| Crystal | Symmetry | Case | Functional | Ionization energy [eV] |
|---|---|---|---|---|
| Ga4AlP2As3 | R3m | (11-20) surface, 7.8 Å film | HSE06 | 5.57 |